First-principles data

C5 Ge1 Si6 in P3m1
functional: r2SCAN+rVV10
remark: doubtful: it includes the strain energy of another functional's geometry
formation enthalpy: -0.10 eV per atom

As1 Ga1 In1 Sb1 in Pm
functional: SevenNet-0 (machine-learned potential)
formation enthalpy: -0.18 eV per atom